Calculated properties

[r2SCAN+rVV10 with HSE06 band edges] rhombohedral InSe(0001) on a CeO2(111) substrate: valence band offset (film relative to the substrate) = 1.24 eV, conduction band offset (film relative to the substrate) = -1.11 eV